Computed values

Q: What does DFT (r2SCAN) give for interstitial H in a stack of amorphous HfO2 between TiN(111) electrodes with 5.2 more O per nm² (0.9 Å from the electrode's outer plane at interface 1, 8.6×10¹³ per cm²) (remark: one site in one model; includes a wider rearrangement of the stack; not checked against measurements)?
A: The formation energy at the electrode's Fermi level (against H2 molecules) is -0.68 eV.